Computed values

Task: estimate the PBEsol0 result for CaF$_6$Rb$_2$Zn (space group Fm$\bar{3}$m) (constrained to the Rb$_2$CaCdF$_6$ lattice).
Answer: calculated smallest direct gap 8.451 eV